Sn(100) in contact with rock salt-structured HfC(001); r2SCAN+rVV10; work of separation (WoS) 1.34 J/m^2; W_adh (upper limit 2 × metal surface energy) 1.19 J/m^2; wetting angle 0 deg; interface distance d_int 2.52 Å